Calculated properties

compound	case	functional	remark	adsorption energy (negative if bound) [eV]
SiH2Cl2 adsorbed on bare InP(110)	coverage 0.68 per nm², intact	rev-vdW-DF2//r2SCAN+rVV10	the same calculation in r2SCAN+rVV10 missed its lab check; at best metastable, as a reacted form is lower in r2SCAN+rVV10	-0.62